O_i near the a-Al$_2$O$_3$/a-InGaZnO$_4$ interface, defect 3.0 Å deep in amorphous InGaZnO$_4$ from interface 2, attached to 1 In, 1 O and 1 Zn when its charge is 0, to 1 Al, 2 In and 1 Zn when it is -2; r2SCAN (remark: one site in one model; shallow levels aren't counted; includes a wider rearrangement of the stack; its depth differs with its charge); preferred charge state for a Fermi level at the valence band top of amorphous InGaZnO$_4$ 0.00 e; q at E$_F$ = E$_{CBM}$ of amorphous InGaZnO$_4$ -2 e
Cl_i near the a-SiO$_2$/a-InGaZnO$_4$ interface, 0.1 Å from interface 2 in a-InGaZnO$_4$, bonded to 1 O for q = +1 and to 1 In + 1 Si for q = -1; r2SCAN (remark: one site in one model; shallow levels aren't counted); preferred charge state for a Fermi level at the valence band top of amorphous InGaZnO$_4$ 1 e; q at E$_F$ = E$_{CBM}$ of amorphous InGaZnO$_4$ -1 e
an O vacancy with 2 Al in place of 2 Hf beside it near the interface of amorphous HfO2 on amorphous InGaZnO4, 5.7 Å into the amorphous HfO2 from interface 1; HISS (remark: one site in one model; shallow levels aren't counted; the defect moves or rebonds away from this site; includes a wider rearrangement of the stack); preferred charge state for a Fermi level at the valence band top of amorphous InGaZnO$_4$ 4 e; q at E$_F$ = E$_{CBM}$ of amorphous InGaZnO$_4$ 1 e